Task: estimate the HSE06 result for the (010) surface of W3Mo2Ni in Amm2 (4.8 Å film) (remark: doubtful: it includes the strain energy of another functional's geometry).
Answer: specific surface energy 3.48 J/m^2

Q: What does r2SCAN give for tetragonal TiPtO₄ in I4₁md?
A: The average electron effective mass is 0.96 m_0.